Simulation summary

Compound; Symmetry; Method; Real part of the dielectric constant at a wavelength of 633 nm; Imaginary part of the dielectric function at 633 nm
monoclinic BaRh2P2; C2/c; DFT (r2SCAN); 0.39; 14
tetragonal CaPd4P2; P4_2/mnm; DFT (r2SCAN); -6.3; 14
orthorhombic Hf6NbIr5; Cmmm; DFT (r2SCAN); 2.0; 23
hexagonal Ti6MnAs2; P-62m; DFT (r2SCAN); -2.4; 22
tetragonal RhCu2Au; P4/mmm; DFT (r2SCAN); -10; 20
tetragonal TaRh2Zn; I4/mmm; DFT (r2SCAN); 8.2; 17
orthorhombic Ir2TaSi; Cmcm; DFT (r2SCAN); 14; 29
tetragonal YNi2Ge3; I4/mmm; DFT (r2SCAN); -1.4; 15
CaZrIr4; F-43m; DFT (r2SCAN); -2.9; 49
cubic NbGe; P2_13; DFT (r2SCAN); 4.2; 22
tetragonal Sc3RhO; I4/mcm; DFT (r2SCAN); 5.2; 10
HfTiC; P3m1; DFT (r2SCAN); -0.14; 11
SrRuOsP2; I-4m2; DFT (r2SCAN); 5.2; 13
trigonal Sc2Mg3Pd4; P-3m1; DFT (r2SCAN); -4.5; 8.0
orthorhombic PrAu2In4; Pnma; DFT (r2SCAN); -2.0; 33
cubic ScTiRu2; Fm-3m; DFT (r2SCAN); 8.9; 27